DFT results

wurtzite AlN [P6<sub>3</sub>mc, #186], nearest-neighbor N<sub>i</sub>–Hf<sub>Al</sub> pair, charge +1, spin 1/2, about C1 symmetry, nucleus: N with 4 Al at 1.86 to 1.90 Å, 3.68 Å from the atom with the most spin, mean of 2 alike / r2SCAN on HSE06 geometries (remark: in a test radical the isotropic part was over 25% off the all-electron value) / isotropic ¹⁴N hyperfine coupling a 7.00 MHz / axial ¹⁴N hyperfine coupling b (A∥ = a + 2b) 1.84 MHz